First-principles data

Crystal	Space group	Theory	Remark	net spin moment [μ_B/atom]
Hf5RbN6	R-3m	DFT-r2SCAN	-	0.0
PtNi3Mg2	R-3m	DFT-r2SCAN	the magnetic order is undecided	0.2
Ga2TlLi3O6	Pmc2_1	r²SCAN+rVV10	-	0.0
IrRuFeGe	P4/nmm	DFT-r2SCAN	-	1.1